Within DFT-r2SCAN, In4AsP3 (Amm2, No. 38) is found to have an electronic band gap at 300 K from the r2SCAN+rVV10 functional of 0.65 eV.

Cd7ZnTe8 (F-43m, No. 216) was studied in DFT-r2SCAN, where its electronic band gap at 300 K from the r2SCAN+rVV10 functional equals 1.07 eV.

Cd4TeSe3 (Pmm2, No. 25) was studied in DFT-r2SCAN, where its electronic band gap at 300 K from the r2SCAN+rVV10 functional equals 0.69 eV.